DFT results

Within HSE06 ΔSCF on r²SCAN+rVV10 geometries, a surface Si atom (bonded to 3 Si, and to Si of the adsorbate; 0.2 Å below the adsorbate-free surface's top heavy atom) beside reacted SiMe3(NHSiMe3) (split into C3H9Si (on Si) and C3H10NSi (on Si)) on clean Si(100)-p(2×2) with buckled dimers (coverage 0.85 per nm²) (remark: its lab check passed, but had no case like this; other products may be lower) is found to have a binding energy Eb of the silicon 2p3/2 level with respect to the vacuum level of the surface without adsorbates (calibrated to one measured line) of 104.20 eV and a Si 2p3/2 binding energy shift relative to the substrate peak of -0.09 eV. A surface Si atom (bonded to 3 O, and to C of the adsorbate; 1.3 Å below the adsorbate-free surface's top heavy atom) beside reacted CO (inserted into a surface Si-O bond) on dried amorphous SiO2, with strained, exposed Si and 1.4 free OH per nm² (coverage 0.69 per nm²) was studied in HSE06 ΔSCF on r²SCAN+rVV10 geometries (remark: its lab check passed, but had no case like this; one small patch, and a learned potential made the glass; the surface is metastable, as it has a lower form; other products may be lower), where its binding energy Eb of the silicon 2p3/2 level with respect to the vacuum level of the surface without adsorbates (calibrated to one measured line) equals 108.94 eV and its Si 2p3/2 binding energy shift relative to the substrate peak equals 0.09 eV. Within PBEsol ΔSCF on r²SCAN+rVV10 geometries, a surface Si atom (bonded to 4 Ni and Si, and to Ni of the adsorbate; level with the adsorbate-free surface's top heavy atom) beside reacted Ni(CO)4 (split into C3NiO3 (on Ni and Si) and CO (on Ni)) on bare (010) surface of NiSi (space group Pnma, b < a and b < c) (coverage 0.89 per nm²) (remark: its lab check passed, but had no case like this; the thin slab distorts; the surface is metastable, as it has a lower form; other products may be lower) is found to have an EB(Si 2p3/2) (EF = 0, calibrated to one experimental line) of 99.68 eV and a Si 2p3/2 binding energy shift relative to the substrate peak of -0.08 eV. Within HSE06 ΔSCF on r²SCAN+rVV10 geometries, a Si atom (bonded to O and 3 C) of intact adsorbed SiMe3(OEt) on am-Al2O3 with a surface OH concentration of 7.2 per nm² (coverage 0.90 per nm²) (remark: its lab check passed, but had no case like this; one small patch, and a learned potential made the glass; the surface is metastable, as it has a lower form) is found to have a binding energy Eb of the silicon 2p3/2 level with respect to the vacuum level of the surface without adsorbates (calibrated to one measured line) of 106.81 eV.